| Crystal | Symmetry | Case | Theory | Bulk modulus K [GPa] | experiment |
|---|---|---|---|---|---|
| MoRu2Al | #225 | same cell size and shape as NbRu2Al | PET-MAD-S 1.6 (machine-learned potential) | 202 | - |
| Cd6SSe5 | R3 | - | r2SCAN meta-GGA | 53 | - |
| Nb3Mo3PtAl | #25 | - | PET-OMat-S (machine-learned potential) | 193 | - |
| L12 CoNi3 | - | - | MEAM (force field) | 196 | - |
| BaSiO3 | Amm2 | - | DFT (PBEsol) | 96 | - |
| SrMgO2 | #166 | - | DFT-LDA | 125 | - |
| wurtzite InAs | - | - | DFT (PBEsol) | 57 | InAs (cubic, F-43m): bulk modulus = 58 GPa |
| Al3P2As | #156 | - | DFT-LDA | 84 | - |